DFT results

Q: What does WC give for InGaAsSb in Pmm2?
A: The volume per atom is 28.3 A^3/atom.

Task: estimate the PBE result for Li3CaMnAs3 in R-3.
Answer: ΔE_f -0.59 eV atom⁻¹

Task: estimate the TPSS result for Sc2TaNbO8 in P2 (+2.4% uniaxial strain along [100], other dimensions held).
Answer: calculated E_g 3.67 eV

Q: What does PBE give for spinel tricobalt tetrasulfide (shear strain of +1.2% between the [110] and [001] directions)?
A: The average distance from each atom to its closest neighbor is 2.164 Å, the minimum first-shell coordination distance d_min of Co is 2.126 Å and the distance from Co to its farthest first-shell neighbor is 2.257 Å.

Q: What does RPBE give for TiTaSi4 in F222 (at a pressure of 8 GPa)?
A: The density of states N(E) averaged over approximately E_F ± 0.2 eV is 0.249 states/eV per atom.

Task: estimate the PBE result for RbAu3S2 in C2/m.
Answer: calculated E_g (direct) 1.470 eV

Task: estimate the PBEsol result for HfZr3O8 in Amm2 (under biaxial strain of +3% in the (001) plane, other dimensions fixed).
Answer: calculated E_g 3.56 eV

When unstrained ZnSe (wurtzite, P63mc) is measured, the band gap is 2.8 eV (0 K, direct).
Task: estimate the HSE06@PBE result for wurtzite zinc selenide in P6_3mc (ε_biax = +2% in the (0001) plane).
Answer: calculated E_g (direct) 2.021 eV

Q: What does PBEsol give for K2HF in P4/mmm (ε_biax = +3% in the (110) plane)?
A: The electron effective mass is 0.73 mₑ.

Task: estimate the PBEsol result for Mg2ZrTiO6 in I4/m.
Answer: ΔE_f -2.81 eV atom⁻¹

Task: estimate the LDA result for Cd2SSe in P-4m2 (remark: without LO-TO splitting).
Answer: top zone-centre optical mode 264 1/cm

Task: estimate the r2SCAN result for CsK in Pm-3m.
Answer: lattice constant a 5.814 Å, density 1.453 g/cc, average distance from each atom to its closest neighbor 5.035 Å, minimum first-shell coordination distance d_min of Cs 5.035 Å and distance from Cs to its farthest first-shell neighbor 5.035 Å

Task: estimate the PBEsol result for Cu2ZnZrS4 in I-42m (-1.5% [001] uniaxial strain).
Answer: E_strain 0.550 meV atom⁻¹ and uniaxial stress (tension positive) -0.563 GPa

Task: estimate the PBEsol result for InGaAl2N4 in P3m1 (+2% biaxial strain in the (11-20) plane, other dimensions held).
Answer: hole conductivity effective mass (directional harmonic mean) 0.675 mₑ, E_strain 11.77 meV atom⁻¹ and avg. in-plane stress (+ = tension) 7.972 GPa

Task: estimate the PBEsol result for Cd3S2Se in Cm (ε_biax = -0.75% in the (100) plane).
Answer: electron effective mass 0.09 mₑ

Task: estimate the PBEsol result for HfV3Si4 in Pmm2.
Answer: calculated E_g 0.00 eV